First-principles data

PBEsol gives Ca4CdTe5 [I4/mmm] a hole mass (harmonic mean over directions) of 0.379 m_e, a shear modulus (Hill average) of 24.66 GPa, a Young's modulus (Hill average) of 62.00 GPa, an elastic constant C11 of 74.42 GPa and an elastic constant C12 of 35.27 GPa.